Calculated properties

When the Si PKA in cubic Si (Fd-3m) (bonded to 4 Si, 144-atom cell at 0 K, kicked along [-0.49 -1 -0.87], 56° from pointing at a bonded neighbour, on a line that passes 1.4 Å from the Si atom 3.6 Å ahead, one trajectory after a recoil of 18.8 eV) is calculated with RPBE on r2SCAN geometries (remark: not checked against measurements), the maximum potential energy along the trajectory relative to the perfect crystal is 13.21 eV.
When a Ga atom (neighbours O at 1.80, 1.85, 1.87 and 1.88 Å; nearest metal Zn at 3.02 Å) in amorphous InGaZnO_x (In/Ga/Zn molar ratio 2/2/1) (defect-free, quenched sample 7) is calculated with LAK ΔSCF on r2SCAN geometries (remark: not checked against measurements; a learned potential made the glass), the Ga 2p core-level binding energy shift relative to the Ga average in the defect-free film is -0.51 eV.